formula; system; functional; remark; result
fluorinated α-Al2O3(0001), with 5.1 terminal F and 5.1 bridging F per nm²; "surface Al atom (bonded to 2 F and 2 O; 1.6 Å below the surface's top heavy atom; one of 7 alike)"; r2SCAN ΔSCF on r2SCAN+rVV10 geometries; "its lab check passed, but had no case like this; its calibration, in a metal, may not carry over"; Al 2p3/2 binding energy (referenced to the vacuum level, calibrated to one measured line) 82.83 eV
RuAl(110) (clean surface); "surface Al atom (bonded to 6 Ru and 4 Al, and to N of the adsorbate; level with the adsorbate-free surface's top heavy atom) beside intact adsorbed pyrrole, coverage 1.00 per nm²"; RPBE ΔSCF on r2SCAN+rVV10 geometries; "its lab check passed, but had no case like this; its calibration, in a metal, may not carry over"; Al 2p3/2 BE (vs. EF, one-point calibration to experiment) 72.32 eV